{"compound": "CsPb2MnBr8", "space_group": "#2", "method": "r2SCAN+U+rVV10", "mean Bader atomic volume of cesium [Å³]": 38.5, "mean Bader atomic volume of lead [Å³]": 25.1, "mean Bader atomic volume of manganese [Å³]": 10.8, "mean Bader atomic volume of bromine [Å³]": 36.9}
{"compound": "Y2FeCo2", "space_group": "#71", "method": "r²SCAN", "plasma frequency ω_p [eV]": 2.69, "Fermi velocity v_F (rms) [×10⁵ m/s]": 2.83, "λ × ρ_0 [×10⁻¹⁶ Ω m²]": 20.1, "ħω_p,min [eV]": 2.34, "largest principal plasma frequency [eV]": 3.07, "electrical resistivity times electron mean free path (ρ·λ) for transport along the best axis [×10⁻¹⁶ Ω m²]": 15.5}